## ordered LiBr₀.₂₅Cl₀.₇₅ in Pm3̄m
r²SCAN results
volume: 17.7 Å³ per atom